First-principles data

non-crystalline InGaZnO4, O atom (bonded to 3 In and 1 Zn; 2.78 Å from the defect) at an O vacancy holding one H (charge -1; as H on metal; the missing O was bonded to 3 In and 1 Ga; nearest metals Ga at 1.5 Å, Zn at 1.9 Å, Ga at 2.2 Å, Zn at 3.2 Å and Ga at 3.3 Å); HSE06 on r2SCAN geometries (remark: such values missed their lab check; a learned potential made the glass; metals trap two of the electrons, and in HSE06 such forms are almost never as stable as charge +1); C_Q(¹⁷O): 1.65 MHz
amorphous In-Ga-Zn oxide (In:Ga:Zn = 1:1:4), O atom (bonded to 1 Ga and 3 Zn at 1.87 to 2.06 Å), defect-free, quenched sample 2; r2SCAN meta-GGA (remark: such values missed their lab check; a learned potential made the glass); C_Q(¹⁷O): -2.78 MHz; quadrupolar asymmetry parameter ηQ: 0.50
amorphous In-Zn oxide (In:Zn = 1:2), O atom (bonded to 3 In and 1 Zn; 3.75 Å from the defect) at an O vacancy (charge +2; the missing O was bonded to 3 In and 1 Zn; nearest metals In at 2.3 Å, Zn at 2.5 Å, In at 2.7 Å, In at 3.2 Å and In at 3.3 Å); r2SCAN meta-GGA (remark: such values missed their lab check; a learned potential made the glass); C_Q(¹⁷O): 4.82 MHz; quadrupolar asymmetry parameter ηQ: 0.07
amorphous In-Ga-Zn oxide (In:Ga:Zn = 2:1:1), O atom (bonded to 2 In and 2 Zn at 1.94 to 2.20 Å), defect-free, quenched sample 6; LAK on r2SCAN geometries (remark: such values missed their lab check; a learned potential made the glass); C_Q(¹⁷O): 0.92 MHz
a-In-Zn-O (cation ratio In:Zn = 1:1), O atom (bonded to 3 In and 1 Zn at 2.00 to 2.39 Å), pristine, quenched model 1; LAK on r2SCAN geometries (remark: such values missed their lab check; a learned potential made the glass); C_Q(¹⁷O): 2.21 MHz
non-crystalline Ga2O3, O atom (bonded to 3 Ga; 3.68 Å from the defect) at an O vacancy holding one H (charge +1; as H on metal; the missing O was bonded to 3 Ga; nearest metals Ga at 1.8 Å, Ga at 1.9 Å, Ga at 2.4 Å, Ga at 3.3 Å and Ga at 3.6 Å); r2SCAN meta-GGA (remark: such values missed their lab check; a learned potential made the glass); C_Q(¹⁷O): 7.08 MHz; quadrupolar asymmetry parameter ηQ: 0.29
amorphous In-Ga-Zn oxide (In:Ga:Zn = 1:1:2), O atom (bonded to 2 In and 2 Zn; 3.40 Å from the defect) at an O vacancy holding one H (charge -1; as H on metal; the missing O was bonded to 3 In and 1 Zn; nearest metals Zn at 1.9 Å, In at 2.2 Å, In at 2.6 Å, In at 3.1 Å and Zn at 3.7 Å); HSE06 on r2SCAN geometries (remark: such values missed their lab check; a learned potential made the glass; metals trap two of the electrons, and in HSE06 such forms are almost never as stable as charge +1; includes a lasting rearrangement of the glass; the sign means little, as η is near 1); C_Q(¹⁷O): 1.62 MHz
non-crystalline In2O3, O atom (bonded to 4 In; 2.96 Å from the defect) at interstitial H (charge -1; as H on metal; nearest metals In at 1.7 Å, In at 2.0 Å, In at 3.0 Å, In at 3.1 Å and In at 3.1 Å); LAK on r2SCAN geometries (remark: such values missed their lab check; a learned potential made the glass; usually not the lowest form at this charge; includes a lasting rearrangement of the glass); C_Q(¹⁷O): -2.04 MHz
amorphous In-Ga oxide (In:Ga = 3:1), O atom (bonded to 4 In at 2.19 to 2.36 Å), defect-free, quenched sample 1; r2SCAN meta-GGA (remark: such values missed their lab check; a learned potential made the glass); C_Q(¹⁷O): -1.77 MHz; quadrupolar asymmetry parameter ηQ: 0.73
a-In-Ga-O (cation ratio In:Ga = 1:1), O atom (bonded to 3 Ga at 1.82 to 1.93 Å), pristine, quenched model 1; r2SCAN meta-GGA (remark: such values missed their lab check; a learned potential made the glass); C_Q(¹⁷O): 5.25 MHz; quadrupolar asymmetry parameter ηQ: 0.46
amorphous multicomponent oxide with In, Ga and Zn cations in a mole ratio of 2:2:1, O atom (bonded to 2 In, 1 Ga and 1 Zn at 1.86 to 2.33 Å), pristine, quenched model 2; HSE06 on r2SCAN geometries (remark: such values missed their lab check; a learned potential made the glass); C_Q(¹⁷O): -2.77 MHz
amorphous multicomponent oxide with In, Ga and Zn cations in a mole ratio of 4:1:1, O atom (bonded to 3 In at 2.06 to 2.11 Å), pristine, quenched model 1; LAK on r2SCAN geometries (remark: such values missed their lab check; a learned potential made the glass); C_Q(¹⁷O): 4.31 MHz